Computed values

Within MS1, orthorhombic CoAg$_4$ (space group Ibam) (ε_[100] = +1.5%, uniaxial) is found to have a magnetic moment of 0.38 μB/atom.

orthorhombic InAuSr (space group Pnma) was studied in SevenNet-l3i5 (machine-learned potential), where its bulk modulus equals 44 GPa.

Within r2SCAN, orthorhombic AuAgRb$_2$Cl$_5$F (space group Fmm2) is found to have a volume of 26.7 Å³/atom.

tetragonal RuMnLaBaO$_6$ (space group I$\bar{4}$) was studied in PBEsol (remark: doubtful: a missing or small moment may come from starting with too little spin, or none), where its formation energy equals -2.29 eV/atom.

Within PET-OMAD-S (machine-learned potential), monoclinic GaSr$_2$Te$_4$ (space group P2$_1$/m) (remark: without LO-TO splitting) is found to have a highest zone-center phonon of 227 cm-1.

rhombohedral Cr$_2$LiIO$_6$ (space group R3) was studied in PET-OMat-S (machine-learned potential), where its lowest optical phonon at the zone centre (negative if imaginary) equals 147.9 cm⁻¹.

Within r2SCAN, orthorhombic VTaO$_5$ (space group Pmc2$_1$) is found to have a formation energy of -2.70 eV/atom.

AgLi2LaBi2 (space group P-3m1) was studied in r2SCAN, where its bulk modulus equals 46 GPa.

Within r2SCAN, cubic SnS (stannous sulfide) (space group Pm$\bar{3}$m) is found to have a density of states within about 0.2 eV of the Fermi level of 0.465 states/eV per atom and a mean Fermi velocity of 5.748 10⁵ m/s.

Within r2SCAN, orthorhombic Zr$_7$Hf (space group Immm) ((100) biaxial strain, ε = -1.2%) is found to have a longest distance from Zr to its first shell of neighbours of 3.320 Å and a strain normal to the (100) plane of 0.594 %.

orthorhombic AgCuC$_4$N$_6$ (space group Amm2) ((001) biaxial strain, ε = -1%) was studied in PBEsol (remark: doubtful), where its hole mass (harmonic mean over directions) equals 2.955 m_e.

triclinic MnGe$_2$O$_5$ (space group P$\bar{1}$) was studied in MACE-MPA-0 (machine-learned potential) (remark: not the ground state), where its shear modulus (Hill average) equals 63.13 GPa, its Young's modulus (Hill average) equals 161.6 GPa, its Poisson's ratio (Hill average) equals 0.280, its longitudinal speed of sound in a polycrystal equals 6.309 km/s, its transverse speed of sound in a polycrystal equals 3.487 km/s and its elastic Debye temperature equals 517.0 K.

monoclinic Al$_5$IrNi$_2$Co$_2$ (space group P2/m) was studied in r2SCAN, where its magnetic moment equals 0.21 μB/atom.

rhombohedral MnCr$_3$Se$_8$ (space group R$\bar{3}$m) was studied in rev-vdW-DF2, where its formation energy equals -0.44 eV/atom.

Within r2SCAN, monoclinic HgN$_4$H$_8$Cl$_2$ (space group C2/m) is found to have a median energy of the optical transitions of 9.766 eV.

orthorhombic PtLa$_4$O$_8$ (space group Cmmm) was studied in DD-r2SCANH, where its calculated smallest direct gap equals 4.121 eV.